Simulation summary

| Crystal | Space group | Method | L* value | Color coordinate a* | Color parameter b* | Chroma (C*ab) |
|---|---|---|---|---|---|---|
| CaAg11Al | C2/m, no. 12 | DFT-r2SCAN | 93 | 0.00 | 4 | 4 |